Computed values

With PBE+D3(BJ), we obtain for TiWS3Se in P3m1, #156 ((0001) in-plane biaxial strain of +1.5%, no out-of-plane cell relaxation) a strain energy of 5.673 meV per atom and a mean biaxial stress (tension positive) of 3.380 GPa.
With PBEsol, we obtain for Ba3SrSn4O12 in Pmm2, #25 (uniaxial strain ∥ [100]: +1.2%) a strain energy of 1.363 meV per atom and a stress along the uniaxial loading direction (positive for tension) of 2.763 GPa.
With PBEsol, we obtain for α-LiAlO2 in R-3m, #166 (+2.4% biaxial strain parallel to (0001)) a strain energy of 12.97 meV per atom and a mean biaxial stress (tension positive) of 10.75 GPa.
With CHGNet 0.3.0 (machine-learned potential), we obtain for MgCdCo4O8 in F-43m (+0.75% biaxial strain in the (110) plane) a strain energy of 0.433 meV per atom and a mean biaxial stress (tension positive) of 0.936 GPa.
With PBEsol, we obtain for HfZrO4 in P-4m2, #115 (uniaxial strain ∥ [110]: -1.6%) a strain energy of 4.126 meV per atom and a stress along the uniaxial loading direction (positive for tension) of -7.245 GPa.
Calculations on TaW6Mo in R-3m, #166 (+2.25% [0001]/[1-100] shear strain) with PET-OMat-S (machine-learned potential) yield a strain energy of 3.398 meV per atom and a σ_shear of 2.974 GPa.
Calculations on Ge3Si3N8 in C2, #5 (uniaxial strain ∥ [001]: -3%) with PBEsol yield a strain energy of 5.811 meV per atom and a stress along the uniaxial loading direction (positive for tension) of -5.648 GPa.
With MEAM (force field), we obtain for CoCu in P-6m2 (+1.6% uniaxial strain along [11-20]) a strain energy of 1.670 meV per atom and a stress along the uniaxial loading direction (positive for tension) of 2.824 GPa.
With PBE, we obtain for NaLi7O4 in Cm, #8 (-0.5% biaxial strain parallel to (010)) a strain energy of 0.185 meV per atom and a mean biaxial stress (tension positive) of -0.664 GPa.
With PBE, we obtain for rock-salt SrTe in Fm-3m (+1.2% uniaxial strain along [001]) a strain energy of 1.111 meV per atom and a stress along the uniaxial loading direction (positive for tension) of 0.805 GPa.
Calculations on Al2NP in P-4m2, #115 (+2.4% biaxial strain parallel to (110)) with PBE yield a strain energy of 9.852 meV per atom and a mean biaxial stress (tension positive) of 4.213 GPa.
With PET-OMAD-S+D3(BJ) (machine-learned potential), we obtain for BaSrZrTiO6 in Pmm2, #25 (uniaxial [001] strain of -2.4%, laterally clamped) a strain energy of 7.280 meV per atom and a stress along the uniaxial loading direction (positive for tension) of -7.848 GPa.
With rigid-ion Morse (force field), we obtain for SnSiO4 in Cmmm, #65 (+6.75% [100]/[010] shear strain) a strain energy of 15.17 meV per atom and a σ_shear of 7.135 GPa.
Calculations on Zn2SeTe in P-4m2, #115 (uniaxial strain ∥ [110]: +1%) with PBE yield a strain energy of 0.314 meV per atom and a stress along the uniaxial loading direction (positive for tension) of 0.440 GPa.
With PBEsol, we obtain for wurtzite GaN in P63mc (+1.2% biaxial strain in the (11-20) plane) a strain energy of 3.797 meV per atom and a mean biaxial stress (tension positive) of 4.564 GPa.
Calculations on cubic Li3Bi in Fm-3m, #225 (+2.4% biaxial strain parallel to (001)) with PBEsol yield a strain energy of 2.053 meV per atom and a mean biaxial stress (tension positive) of 0.863 GPa.